{"compound": "Bi2TeS5", "space_group": "Cmcm", "method": "r2SCAN+rVV10", "average volume of bismuth atoms by Bader partitioning [Å3]": 23.7, "average volume of tellurium atoms by Bader partitioning [Å3]": 22.5, "average volume of sulfur atoms by Bader partitioning [Å3]": 31.3}
{"compound": "Eu(BH4)3", "space_group": "Fm-3c", "method": "r2SCAN", "average volume of europium atoms by Bader partitioning [Å3]": 16.0, "average volume of boron atoms by Bader partitioning [Å3]": 3.5, "average volume of hydrogen atoms by Bader partitioning [Å3]": 9.8}
{"compound": "Ag2HgZnF6", "space_group": "P2_1/c", "method": "r2SCAN", "average volume of silver atoms by Bader partitioning [Å3]": 18.5, "average volume of mercury atoms by Bader partitioning [Å3]": 17.3, "average volume of zinc atoms by Bader partitioning [Å3]": 8.3, "average volume of fluorine atoms by Bader partitioning [Å3]": 12.7}
{"compound": "YScGa2", "space_group": "Amm2", "method": "r2SCAN", "average volume of yttrium atoms by Bader partitioning [Å3]": 17.1, "average volume of scandium atoms by Bader partitioning [Å3]": 13.7, "average volume of gallium atoms by Bader partitioning [Å3]": 28.6}
{"compound": "CdMnPa2O8", "space_group": "C2", "method": "r2SCAN", "average volume of cadmium atoms by Bader partitioning [Å3]": 13.7, "average volume of manganese atoms by Bader partitioning [Å3]": 7.3, "average volume of protactinium atoms by Bader partitioning [Å3]": 15.0, "average volume of oxygen atoms by Bader partitioning [Å3]": 12.2}
{"compound": "Y4C2BiS", "space_group": "P-6m2", "method": "r2SCAN", "average volume of yttrium atoms by Bader partitioning [Å3]": 15.1, "average volume of carbon atoms by Bader partitioning [Å3]": 21.1, "average volume of bismuth atoms by Bader partitioning [Å3]": 38.7, "average volume of sulfur atoms by Bader partitioning [Å3]": 26.9}
{"compound": "TlCu6S4", "space_group": "I4/mmm", "method": "r2SCAN", "average volume of thallium atoms by Bader partitioning [Å3]": 28.1, "average volume of copper atoms by Bader partitioning [Å3]": 12.3, "average volume of sulfur atoms by Bader partitioning [Å3]": 20.3}
{"compound": "TiNb5Mo6", "space_group": "Immm", "method": "r2SCAN", "average volume of titanium atoms by Bader partitioning [Å3]": 10.4, "average volume of niobium atoms by Bader partitioning [Å3]": 15.1, "average volume of molybdenum atoms by Bader partitioning [Å3]": 18.7}
{"compound": "perovskite-type PrRh3B", "method": "r2SCAN", "average volume of praseodymium atoms by Bader partitioning [Å3]": 17.1, "average volume of rhodium atoms by Bader partitioning [Å3]": 17.5, "average volume of boron atoms by Bader partitioning [Å3]": 7.0}
{"compound": "Pb3SeS2", "space_group": "C2/c", "method": "r2SCAN+rVV10", "average volume of lead atoms by Bader partitioning [Å3]": 24.8, "average volume of selenium atoms by Bader partitioning [Å3]": 31.4, "average volume of sulfur atoms by Bader partitioning [Å3]": 28.5}
{"compound": "Rb2NaPuCl6", "space_group": "P2_1/c", "method": "r2SCAN+U", "average volume of rubidium atoms by Bader partitioning [Å3]": 29.2, "average volume of sodium atoms by Bader partitioning [Å3]": 9.2, "average volume of plutonium atoms by Bader partitioning [Å3]": 20.2, "average volume of chlorine atoms by Bader partitioning [Å3]": 36.3}
{"compound": "Hf5TaRu4", "space_group": "P4/mmm", "method": "r2SCAN", "average volume of hafnium atoms by Bader partitioning [Å3]": 13.5, "average volume of tantalum atoms by Bader partitioning [Å3]": 22.8, "average volume of ruthenium atoms by Bader partitioning [Å3]": 21.1}
{"compound": "Ca3Cu7Ga2", "space_group": "R-3m", "method": "r2SCAN", "average volume of calcium atoms by Bader partitioning [Å3]": 13.6, "average volume of copper atoms by Bader partitioning [Å3]": 17.6, "average volume of gallium atoms by Bader partitioning [Å3]": 16.7}
{"compound": "K2ZnCr2O8·2H2O", "space_group": "C2/c", "method": "r2SCAN", "average volume of potassium atoms by Bader partitioning [Å3]": 18.9, "average volume of zinc atoms by Bader partitioning [Å3]": 8.7, "average volume of chromium atoms by Bader partitioning [Å3]": 7.2, "average volume of oxygen atoms by Bader partitioning [Å3]": 16.3, "average volume of hydrogen atoms by Bader partitioning [Å3]": 1.8}
{"compound": "Fr2LiGaF6", "space_group": "P-3m1", "method": "r2SCAN", "average volume of francium atoms by Bader partitioning [Å3]": 38.5, "average volume of lithium atoms by Bader partitioning [Å3]": 2.9, "average volume of gallium atoms by Bader partitioning [Å3]": 6.4, "average volume of fluorine atoms by Bader partitioning [Å3]": 15.4}
{"compound": "Sc3Fe8Al", "space_group": "R3m", "method": "r2SCAN", "average volume of scandium atoms by Bader partitioning [Å3]": 10.9, "average volume of iron atoms by Bader partitioning [Å3]": 15.5, "average volume of aluminum atoms by Bader partitioning [Å3]": 13.9}
{"compound": "V4Ru5Ir", "space_group": "C2/m", "method": "r2SCAN", "average volume of vanadium atoms by Bader partitioning [Å3]": 9.0, "average volume of ruthenium atoms by Bader partitioning [Å3]": 16.1, "average volume of iridium atoms by Bader partitioning [Å3]": 18.3}
{"compound": "Pd8GaSe2", "space_group": "P-1", "method": "r2SCAN", "average volume of palladium atoms by Bader partitioning [Å3]": 16.2, "average volume of gallium atoms by Bader partitioning [Å3]": 11.5, "average volume of selenium atoms by Bader partitioning [Å3]": 15.9}
{"compound": "Ce2Sc2Si2C", "space_group": "I4/mmm", "method": "r2SCAN", "average volume of cerium atoms by Bader partitioning [Å3]": 23.7, "average volume of scandium atoms by Bader partitioning [Å3]": 10.8, "average volume of silicon atoms by Bader partitioning [Å3]": 35.0, "average volume of carbon atoms by Bader partitioning [Å3]": 16.0}
{"compound": "Rb3LaCl6", "space_group": "R-3", "method": "r2SCAN+rVV10", "average volume of rubidium atoms by Bader partitioning [Å3]": 28.7, "average volume of lanthanum atoms by Bader partitioning [Å3]": 20.6, "average volume of chlorine atoms by Bader partitioning [Å3]": 37.8}
{"compound": "Mg6Zn5Ga", "space_group": "Cmmm", "method": "r2SCAN", "average volume of magnesium atoms by Bader partitioning [Å3]": 6.4, "average volume of zinc atoms by Bader partitioning [Å3]": 28.2, "average volume of gallium atoms by Bader partitioning [Å3]": 31.3}
{"compound": "CH8N4O4S", "space_group": "P-1", "method": "r2SCAN+rVV10", "average volume of carbon atoms by Bader partitioning [Å3]": 4.3, "average volume of hydrogen atoms by Bader partitioning [Å3]": 2.3, "average volume of oxygen atoms by Bader partitioning [Å3]": 16.8, "average volume of nitrogen atoms by Bader partitioning [Å3]": 14.6, "average volume of sulfur atoms by Bader partitioning [Å3]": 3.6}
{"compound": "C16H19BrO3", "space_group": "P-1", "method": "r2SCAN+rVV10", "average volume of carbon atoms by Bader partitioning [Å3]": 8.6, "average volume of hydrogen atoms by Bader partitioning [Å3]": 6.8, "average volume of oxygen atoms by Bader partitioning [Å3]": 15.1, "average volume of bromine atoms by Bader partitioning [Å3]": 36.0}
{"compound": "Na3LiPa2Se6", "space_group": "C2/m", "method": "r2SCAN+rVV10", "average volume of sodium atoms by Bader partitioning [Å3]": 9.6, "average volume of lithium atoms by Bader partitioning [Å3]": 4.3, "average volume of protactinium atoms by Bader partitioning [Å3]": 21.2, "average volume of selenium atoms by Bader partitioning [Å3]": 38.5}
{"compound": "Y2RuAg", "space_group": "P4/mmm", "method": "r2SCAN", "average volume of yttrium atoms by Bader partitioning [Å3]": 15.8, "average volume of ruthenium atoms by Bader partitioning [Å3]": 27.2, "average volume of silver atoms by Bader partitioning [Å3]": 28.2}
{"compound": "CsBaCr3F12", "space_group": "C2/c", "method": "r2SCAN+U", "average volume of cesium atoms by Bader partitioning [Å3]": 38.8, "average volume of barium atoms by Bader partitioning [Å3]": 24.3, "average volume of chromium atoms by Bader partitioning [Å3]": 7.4, "average volume of fluorine atoms by Bader partitioning [Å3]": 14.7}
{"compound": "NbCoRu2", "space_group": "P4/mmm", "method": "r2SCAN", "average volume of niobium atoms by Bader partitioning [Å3]": 12.0, "average volume of cobalt atoms by Bader partitioning [Å3]": 11.7, "average volume of ruthenium atoms by Bader partitioning [Å3]": 15.7}
{"compound": "Nb3WB4", "space_group": "Pm", "method": "r2SCAN", "average volume of niobium atoms by Bader partitioning [Å3]": 12.4, "average volume of tungsten atoms by Bader partitioning [Å3]": 14.4, "average volume of boron atoms by Bader partitioning [Å3]": 9.3}
{"compound": "Ti4SnBiN2", "space_group": "P-6m2", "method": "r2SCAN", "average volume of titanium atoms by Bader partitioning [Å3]": 10.2, "average volume of tin atoms by Bader partitioning [Å3]": 26.9, "average volume of bismuth atoms by Bader partitioning [Å3]": 27.3, "average volume of nitrogen atoms by Bader partitioning [Å3]": 12.5}
{"compound": "Rb4AgNp3O12", "space_group": "Im-3m", "method": "r2SCAN+U", "average volume of rubidium atoms by Bader partitioning [Å3]": 22.4, "average volume of silver atoms by Bader partitioning [Å3]": 17.1, "average volume of neptunium atoms by Bader partitioning [Å3]": 13.9, "average volume of oxygen atoms by Bader partitioning [Å3]": 14.3}
{"compound": "Sc4NCl5", "space_group": "C2/m", "method": "r2SCAN", "average volume of scandium atoms by Bader partitioning [Å3]": 11.0, "average volume of nitrogen atoms by Bader partitioning [Å3]": 15.8, "average volume of chlorine atoms by Bader partitioning [Å3]": 26.5}
{"compound": "cubic TaC", "method": "r2SCAN", "average volume of tantalum atoms by Bader partitioning [Å3]": 10.7, "average volume of carbon atoms by Bader partitioning [Å3]": 11.5}